With r2SCAN, we obtain for a complex of a H interstitial defect and a Si antisite on the N site in beta-silicon nitride (3-coordinate N site, mean N–Si bond length 1.74 Å, spin-only moments 0 μB (charge 0) and 1 μB (charge -1)) (remark: one charge is never the lowest (negative U); one vibration describes it poorly; such barriers missed their lab check, and real ones can be far lower) a ΔEb for electron capture, q = 0 (classical, from potential energy curves along the configuration coordinate) of 0.12 eV.